First-principles data

Task: estimate the DFT (r2SCAN) result for planar-constrained hexagonal h-AlN with 16.7% of the cations replaced by Mg and 16.7% by Hf (in-plane cell vectors of the wurtzite phase's (0001) plane scaled by 0% biaxial strain, one special quasi-random Al32Mg8Hf8N48 cell) (remark: not checked against measurements).
Answer: a 3.239 angstrom and c 4.529 angstrom

Q: What does LAK on r2SCAN geometries give for an In atom (bonded to 5 O at 2.06 to 2.33 Å) in amorphous In-Zn mixed oxide with a molar In-to-Zn ratio of 1:2 (pristine structure from quench run 5) (remark: such values missed their lab check, which had only other elements; a learned potential made the glass)?
A: The quadrupole coupling constant C_Q of ¹¹⁵In is -275 MHz.

Task: estimate the r2SCAN+rVV10 result for polar orthorhombic (Pca21) ZrO2 with Ba on 6.25% of the cation sites and Nb on 12.5% of the cation sites (unstressed, one Zr26Nb4Ba2O64 special quasi-random structure, single-domain, long axis labelled 1, positive 3 along the polarization relative to the fluorite parent phase) (remark: not checked against measurements).
Answer: piezoelectric tensor component e33 -1.60 C/m2, piezoelectric tensor component e31 -2.43 C/m2, piezoelectric tensor component e32 -2.56 C/m2, piezoelectric tensor component e15 -0.35 C/m2 and piezoelectric tensor component e24 0.65 C/m2

Task: estimate the DD-PBE0 on HSE06 geometries result for a substitutional Mn impurity at the Al site in aluminum nitride (charge -1, spin 5/2, about C3v symmetry, nucleus: N with 4 Al at 1.89 to 1.90 Å, 3.09 Å from the atom with the most spin).
Answer: isotropic ¹⁴N hfcc 0.91 MHz, ¹⁴N anisotropic hyperfine constant b (A∥ = a + 2b) 0.29 MHz, ¹⁴N NQCC -0.02 MHz and Voronoi spin population of the atom 0.015 electrons

Q: What does RPBE-D3//r2SCAN+rVV10 give for SiMe3(NHSiMe3) adsorbed on bare bixbyite In2O3(111) (coverage 0.56 per nm², reacted: split into Si2C5H16N (on O) and CH3 (on O), 1 Si-C bond opened) (remark: not checked against measurements; electrons probably enter the slab's conduction band, so it's sensitive to the cell and method; other products may be lower)?
A: The adsorption energy with surface reaction, referenced to the gas-phase molecule (exothermic negative) is -2.14 eV.

Q: What does DFT (r2SCAN) give for Al on the As site in aluminum arsenide (M_tot = 0 μ_B at q = +4, M_tot = 1 μ_B at q = +3) (remark: one charge is never the lowest (negative U); one charge would lose its carrier to a band; this method missed its lab check)?
A: The transition level (4+/3+) above Ev is -0.05 eV and the transition level (4+/3+) below Ec is 1.85 eV.

Task: estimate the PBEsol on HSE06 geometries result for the Mg-Ge pair (Mg_{Al}–Ge_{Al}) in sapphire (alumina) (charge +1, spin 1/2, about C1 symmetry, nucleus: Mg with 6 O at 1.93 to 2.11 Å, part of the defect, 2.01 Å from the atom with the most spin) (remark: HSE06, which gave the structure, may spread the hole too far; the sign means little, as η is near 1).
Answer: ²⁵Mg NQCC -5.22 MHz

Q: What does HISS give for the O interstitial near the interfaces of a Hf0.5Zr0.5O2/SiO2/Si(001) gate stack (0.1 Å into the amorphous Hf0.5Zr0.5O2 from interface 2, the first interface of SiO2 with Hf0.5Zr0.5O2, bonded to 1 Si + 2 Zr at charge 0, bonded to 1 Si + 2 Zr at charge -2, Fermi level at the VBM of Si, against O2 molecules) (remark: one site in one model; the defect moves or rebonds away from this site; its depth differs with its charge; not checked against measurements)?
A: The E^f (q = -2) is -1.76 eV.

Task: estimate the HSE06-D3(BJ)//r2SCAN+rVV10 result for the reaction C (second layer) + Si (top layer) → C (top layer) + Si (second layer) (direct exchange between the top two layers; the two bonded atoms swap places directly, with no adatom or vacancy to help) on biaxially strained (+1.5%) clean Si(001)-(2×1) (2.44 nm² slab cell) (remark: not checked against measurements; its electronic state is in doubt; the reference surface relaxed to a lower form).
Answer: activation energy (largest minimum-to-saddle rise) 1.68 eV and reverse barrier (largest rise from a minimum to a saddle) 2.24 eV

Q: What does r2SCAN+rVV10 give for one Se atom on free-standing graphene with a single C vacancy whose 3 rim atoms are replaced by N (where it comes down on the surface)?
A: The ω_max of the guest (harmonic, fixed sheet) is 242 1/cm and the harmonic frequency of the adsorbate's 2nd highest mode (frozen substrate) is 133 1/cm.

Q: What does PBEsol on HSE06 geometries give for the vacancy-P pair (V_{Si}–P_{Si}) in zircon-type hafnium silicate (charge 0, spin 1/2, about C1 symmetry, nucleus: Si with 4 O at 1.62 to 1.63 Å, 2.9 Å from the atom with the most spin) (remark: the isotropic part lacks core polarization)?
A: The ²⁹Si Fermi contact term is -0.07 MHz and the A_dip(²⁹Si) (A∥ = A_iso + 2A_dip) is -0.47 MHz.

Q: What does r2SCAN+rVV10//rev-vdW-DF2 give for the reaction MoO2I2* → MoO2I* + I* on Mo(111) (remark: the same calculation in rev-vdW-DF2 missed its lab check; it probably has a faster way to split)?
A: The apparent activation barrier, referenced to the gas-phase reactant is -7.45 eV.

Q: What does HSE06 on r2SCAN geometries give for an O vacancy holding one H (charge 0; as H on metal; the missing O was bonded to 2 Ga and 2 Zn; nearest metals Zn at 1.9 Å, Ga at 2.0 Å, Zn at 2.4 Å, Ga at 2.4 Å and Zn at 3.4 Å) in amorphous Ga-Zn mixed oxide with a molar Ga-to-Zn ratio of 2:1 (remark: not checked against measurements; a learned potential made the glass; it may ionize in a larger cell; this form is never the stable one in HSE06)?
A: The standard deviation σ of the entire In, Ga and H hyperfine pattern in ESR is 120.4 mT, the standard deviation σ of the entire In, Ga and H hyperfine pattern in ESR after removing the nucleus with the largest contribution is 9.3 mT and the spin PR (fraction of the ~170-atom supercell) is 0.032.

Task: estimate the LAK on r2SCAN geometries result for a Zn atom (neighbours O at 1.91, 1.95 and 2.01 Å; nearest metal Zn at 2.84 Å; 1.88 Å from the defect) at an O vacancy with one H 2.8 Å away (charge 0; as H on metal; the missing O was bonded to 1 Ga and 3 Zn; the metals nearest to the vacant site are Zn at 1.9 Å, In at 2.2 Å, Zn at 2.6 Å, Zn at 2.7 Å and Zn at 3.1 Å) in amorphous InGaZnO4 generated with a cooling rate of 3 K/ps (remark: a learned potential made the glass; it may ionize in a larger cell; this form is never the stable one in HSE06).
Answer: s-orbital spin population in the atom's PAW sphere 0.054 electrons, on-site p spin magnetisation within the PAW radius 0.044 electrons and d-projected spin population within the atomic PAW sphere 0.000 electrons

Q: What does TASK on r2SCAN geometries give for Si3Ge in the P-4m2 structure with 3.12% substitution of Ge by Tl (3.8×10²⁰ cm⁻³) (ordered alloy, periodic dopants in charge state q = 0, undoped lattice parameters from r2SCAN, w/o SOC) (remark: the same calculation in HSE06 missed its lab check)?
A: The hole Drude effective mass is 0.325 m0 and the unscreened plasma frequency is 1.26 eV.

Task: estimate the rev-vdW-DF2 result for the band of the Hf-Cl stretch of Cl bonded to Hf (mixed with the torsion of OH bonded to Si; one mode per cell) at the reacting site after the step O-HfCl3* + O → O-HfOCl2* + Cl (earlier: HfCl4 binds at O-H and loses Cl as HCl) on α-cristobalite SiO2(101) with 4.9 single silanols per nm² (1.6 nm² cell) (remark: not checked against measurements; the product may have lower forms; less sure, as it couples to atoms that were held).
Answer: infrared intensity I⊥ (per cell, field perpendicular to the surface plane) 1.5 km/mol